Calculated properties

According to DFT (r2SCAN), CaSiF6 [R-3] has a compression modulus of 12 GPa.
According to DFT (r2SCAN), Mg3Cu2AgIn3 [No. 189] has a width of the hyperbolic region of 0.00 eV and an interband ε_2 averaged over 800–2500 nm of 54.